First-principles data

Lu2Ni2Al (Immm), averaged over orientations, single crystal with fully diffuse surfaces; r²SCAN with spin–orbit coupling + a Boltzmann size-effect model (remark: not checked against measurements; its bulk resistivity comes from a calculation that missed its lab check); thin-film resistivity at 295 K (5 nm thick) 45.4 μΩ cm; thin-film resistivity at 295 K (10 nm thick) 36.0 μΩ cm; thin-film resistivity at 295 K (20 nm thick) 31.1 μΩ cm; thin-film resistivity at 295 K (50 nm thick) 28.3 μΩ cm
TiC (Fm-3m), interstitial Cr; RPBE on r²SCAN geometries (remark: not checked against measurements); solution energy (against bulk Cr) 6.29 eV
AlN(10-10) passivated with one NH<sub>2</sub> group per top-layer Al and one H atom per top-layer N, reaction N-H* + Ti(NMe2)4 → N-Ti(NMe2)3* + HNMe2 (first ligand exchange), 0.93 nm² supercell; RPBE//r²SCAN+rVV10 (remark: not checked against measurements); adsorption energy before reaction (negative if bound) 0.64 eV; reaction energy (from the separated reactants to the separated products, at the best site found) 0.75 eV
non-crystalline Hf<sub>2</sub>Si<sub>2</sub>O<sub>5</sub>N<sub>2</sub>, reaction Si-O + HCl → Si-Cl + H-O of one molecule with one Si-O bond, at one 1.6 Å bond picked for a low transition state and for a low product, with the attacked Si bonded to 3 O and 1 N, and the leaving O to 1 Si and 1 Hf at an angle of 137° to the bond; r²SCAN+rVV10 (remark: this method missed its lab check on reaction energies; a learned potential made the glass; other bonds change too; the search is unsure in glasses with a metal; the attacked bond doesn't fully break); reaction energy (from the free gas and the empty glass, negative if favourable) -0.20 eV
clean C54 TiSi<sub>2</sub>(001) surface, C atom (bonded to H and 2 C; one of 5 alike) of intact adsorbed aniline, surface concentration Γ = 0.64 nm⁻²; PBEsol ΔSCF on r²SCAN+rVV10 geometries (remark: not checked against measurements; the thin slab distorts; the surface is metastable, as it has a lower form; a bond of the surface opens); core-level C 1s binding-energy shift (relative to C bonded to H and 2 C in gaseous aniline, a mean over 5 such atoms, after adding the adsorbate-free surface's work function) -1.40 eV
elementary step SiH<sub>4</sub>(ads) + Cl(ads) → SiH<sub>3</sub>(ads) + HCl(ads) on Si-terminated Mo<sub>3</sub>Si(110) at a precoverage of 8.9 Cl nm⁻², surface cell area 1.35 nm²; optB88-vdW//rev-vdW-DF2 (remark: not checked against measurements; the layer rearranges into a higher form than its reference, and a lower one may exist); reaction energy (each species adsorbed separately) 0.52 eV
amorphous In-Ga mixed oxide with a molar In-to-Ga ratio of 1:1, O atom (bonded to 1 In and 2 Ga; 3.09 Å from the defect) at interstitial H (charge +1; as a hydroxyl; nearest metals Ga at 2.5 Å, In at 2.7 Å, In at 2.7 Å, Ga at 2.8 Å and In at 3.1 Å); r2SCAN (remark: such values missed their lab check; a learned potential made the glass); quadrupole coupling C_Q of ¹⁷O 5.11 MHz; field-gradient asymmetry η 0.84
bare InP(110), reaction SiH3(NiPr2) → SiH3* + NiPr2* (dissociative adsorption), 1.47 nm² cell; r²SCAN+rVV10; Si-P distance at the transition state (a bond that the reaction forms) 2.53 Å; N-In distance at the transition state (a bond that the reaction forms) 2.34 Å; Si-N distance at the transition state (a bond that the reaction breaks) 2.05 Å; lower bound on the transition state's imaginary frequency 189 cm-1
4H-SiC(000-1):H (1 H per top C), etch step F2(g) → F (on a further H) + F (on the site's neighbour Si), with the surface's C-Si and C-H parted, which frees HF (the first reaction of F2 near the C-Si back bond of (*Si)3CH), 0.98 nm² surface cell; HSE06-D3(BJ)//r²SCAN+rVV10 (remark: not checked against measurements; on the hexagonally stacked one of this polytype's two terraces; the path was followed in a higher electronic state); reaction energy (from the separated reactants to the product) -2.85 eV
diamond-cubic Ge (Fd-3m), Na on Ge's site, charge -3, Na relaxed off the site, like an interstitial beside a vacancy, no free-carrier scattering, 1e20 defects/cm³; PBEsol (partly with r²SCAN force constants) + T-matrix and Boltzmann transport (remark: the same calculation in r2SCAN missed its lab check on dopants that give free carriers; from a small supercell, whose images affect the defect strongly; the host's gap nearly or wholly closes in this functional; rough, as an atom is too loosely held to be harmonic; sensitive to a small gap between the defect's levels); mean phonon-defect scattering rate from the mass change alone (0.5 THz) 0.0064 ns⁻¹; mean phonon-defect scattering rate from the mass change alone (1 THz) 0.11 ns⁻¹; mean phonon-defect scattering rate from the mass change alone (1.5 THz) 0.76 ns⁻¹; mean phonon-defect scattering rate from the mass change alone (2 THz) 4.7 ns⁻¹; mean phonon-defect scattering rate from the mass change alone (3 THz) 23 ns⁻¹; mean phonon-defect scattering rate from the mass change alone (4 THz) 5.2 ns⁻¹
gaseous SnCl4(NH3), name: amminetetrachlorotin; G0W0@ωB97X-D3(BJ)//ωB97X-D3(BJ) (remark: not checked against measurements); binding energy of occupied level 2 (counted from the highest, with levels of like energy grouped) 11.8 eV; binding energy of occupied level 3 (counted from the highest, with levels of like energy grouped) 12.0 eV; binding energy of occupied level 4 (counted from the highest, with levels of like energy grouped) 12.2 eV; binding energy of occupied level 5 (counted from the highest, with levels of like energy grouped) 13.8 eV; binding energy of occupied level 6 (counted from the highest, with levels of like energy grouped) 14.6 eV; binding energy of occupied level 7 (counted from the highest, with levels of like energy grouped) 17.4 eV
CH<sub>3</sub>F adsorbed on HfN(100) exposing both Hf and N atoms; rev-vdW-DF2 (remark: this method missed its lab check); adsorption energy (negative if bound) -0.48 eV; formation energy (against CH4(g), HF(g) and H2(g)) 0.64 eV
rhombohedral Bi<sub>2</sub>Se<sub>3</sub> (R-3m), Hf substitutional on Bi; HSE06 (remark: a further charge may be stable; this method missed its lab check); highest stable charge 1 e; lowest stable charge 0.00 e
corundum (Al<sub>2</sub>O<sub>3</sub>), complex of a Zr substitutional on Al and a Ge substitutional on Al, ground-state structure at each charge state q; HSE06 (remark: not checked against measurements); change in formation energy at a hydrostatic volume change of -1.5% (charge 0) 489 meV; change in formation energy at a hydrostatic volume change of +1.5% (charge 0) -476 meV; change in formation energy at -2% biaxial strain in the (001) plane (charge 0) 1154 meV; change in formation energy at +2% biaxial strain in the (001) plane (charge 0) -1100 meV; change in formation energy at -1% strain under uniaxial stress along [100] (charge 0) 198 meV; change in formation energy at +1% strain under uniaxial stress along [100] (charge 0) -197 meV
amorphous In-Zn mixed oxide with a molar In-to-Zn ratio of 1:2, Zn atom (neighbours O at 1.93, 1.94 and 1.95 Å; H at 1.65 Å; nearest metal In at 2.91 Å; 1.65 Å from the defect) at an O vacancy holding two H (charge +2; as one H on metal and a hydroxyl; the missing O was bonded to 2 In and 1 Zn; nearest metals Zn at 1.9 Å, In at 2.0 Å, In at 2.0 Å, In at 3.2 Å and Zn at 3.9 Å); r²SCAN ΔSCF (remark: not checked against measurements; a learned potential made the glass; without the cell's charged background, about 0.2 eV higher per unit of positive charge); core-level Zn 2p binding-energy shift (relative to its element's mean in the defect-free film) 0.36 eV
B1 MgO, Bi substitutional on Mg, defect charge of +3; r2SCAN; displacement of Bi from the lattice site 0.00 Å